{"formula": "KCuO₂", "sg": "Cmcm, no. 63", "xc": "HSE06 hybrid DFT", "theoretical minimum direct band gap [eV]": 3.403}
{"formula": "ScHf2TaC4", "sg": "P2/m", "case": "neutral Hf vacancy (site 1 of 2), 32-atom cell", "xc": "r2SCAN meta-GGA", "mean radial shift ⟨Δr⟩ of the defect's first neighbours (negative if inward) [Å]": 0.125, "max. displacement of host atoms [Å]": 0.144}
{"formula": "Ge₄SiC", "sg": "I4̄m2, no. 119", "xc": "AM05", "near-Fermi-level density of states (DOS, window half-width ≈ 0.4 eV) [states/eV per atom]": 0.104}
{"formula": "TiSnS₃Se", "case": "neutral tin-on-titanium antisite (next to 4 S and 2 Se) in a sheet, 36-atom cell", "xc": "r2SCAN meta-GGA", "remark": "doubtful", "IP [eV]": 6.33}